Calculated properties

clean Ag(111) surface after uptake of 6.9 H atoms/nm², 0.86 nm² surface cell
functional: r2SCAN+rVV10
average Bader charge, before surface modification, on surface Ag atoms that receive 2 added H: -0.02 e
mean atoms-in-molecules (AIM) Bader charge after the modification for surface Ag having 2 added H in its coordination shell: 0.15 e
average initial length of the Ag–Ag back bonds left unbroken by the modification, for surface Ag atoms that bond to 2 added H: 2.881 Å
mean bond distance from surface Ag carrying 2 added H to its back-bonded Ag neighbors, intact bonds, after modification: 2.904 Å